Computed values

According to r2SCAN+U and HSE06, FeSe4V2 [Cm] (remark: signs depend on the cell's orientation) has an e31 of -0.31 C/m², an e32 of 0.01 C/m², an e33 of -0.13 C/m², an e34 of -0.02 C/m², an e35 of 0.02 C/m² and an e36 of 0.05 C/m². According to DFT-r2SCAN, Be3O4Sr [P-62c] (remark: signs depend on the cell's orientation) has an e11 of 0.09 C/m². At the DFT-r2SCAN level, Cl3NPr4S3 [P6_3mc] (remark: signs depend on the cell's orientation) shows an e15 of 0.10 C/m², an e31 of 0.08 C/m² and an e33 of -0.10 C/m². According to r2SCAN+rVV10 and r2SCAN, MgAl2Te3Se [P1] (remark: signs depend on the cell's orientation) has an e31 of 0.01 C/m², an e32 of -0.04 C/m², an e33 of 0.00 C/m², an e34 of 0.02 C/m², an e35 of 0.01 C/m² and an e36 of -0.14 C/m². According to DFT-r2SCAN, AlF6InMg [P312] (remark: signs depend on the cell's orientation) has an e14 of -0.01 C/m² and an e22 of -0.23 C/m². According to DFT-r2SCAN, AgBC4N4 [P-43m] (remark: signs depend on the cell's orientation) has an e14 of 0.04 C/m². At the DFT-r2SCAN level, HfLaO6Sb [P312] (remark: signs depend on the cell's orientation) shows an e14 of -0.11 C/m² and an e22 of 0.14 C/m². According to DFT-r2SCAN, BaGeO4Pb [P2_12_12_1] (remark: signs depend on the cell's orientation) has an e14 of 0.08 C/m², an e25 of 0.00 C/m² and an e36 of 0.17 C/m². At the r2SCAN+rVV10 and r2SCAN level, STe [P2_12_12_1] (remark: signs depend on the cell's orientation) shows an e14 of 0.12 C/m², an e25 of -0.07 C/m² and an e36 of -0.09 C/m². According to DFT-r2SCAN, Al2CaMg2N4 [Cm] (remark: signs depend on the cell's orientation) has an e31 of 0.42 C/m², an e32 of -0.45 C/m², an e33 of -0.58 C/m² and an e35 of -0.64 C/m². At the r2SCAN+U and HSE06 level, MnO6Sn2Zn [R3] (remark: signs depend on the cell's orientation) shows an e11 of 0.06 C/m², an e14 of 0.09 C/m², an e15 of 0.16 C/m², an e22 of 0.06 C/m², an e31 of 0.41 C/m² and an e33 of 0.57 C/m². According to DFT-r2SCAN, AgAsS3Zn [Cc] (remark: signs depend on the cell's orientation) has an e11 of 0.26 C/m², an e12 of -0.10 C/m², an e13 of -0.04 C/m², an e15 of 0.18 C/m², an e24 of 0.16 C/m² and an e26 of 0.08 C/m². According to DFT-r2SCAN, La3Ga5SiO14 [P3] (remark: signs depend on the cell's orientation) has an e11 of -0.25 C/m², an e14 of -0.01 C/m², an e15 of 0.25 C/m², an e22 of 0.64 C/m², an e31 of 3.64 C/m² and an e33 of 3.51 C/m². According to DFT-r2SCAN, Cu2In2S3Te [C2] (remark: signs depend on the cell's orientation) has an e14 of -0.16 C/m², an e16 of 0.14 C/m², an e21 of 0.15 C/m², an e22 of 0.03 C/m², an e23 of -0.09 C/m² and an e25 of -0.10 C/m². At the r2SCAN and HSE06 level, B7BrCu3O13 [F-43c] (remark: signs depend on the cell's orientation) shows an e14 of 0.54 C/m². At the DFT-r2SCAN level, Bi2GeO5 [Cm] (remark: signs depend on the cell's orientation) shows an e31 of 0.14 C/m², an e32 of 0.20 C/m², an e33 of -1.29 C/m² and an e35 of 0.09 C/m².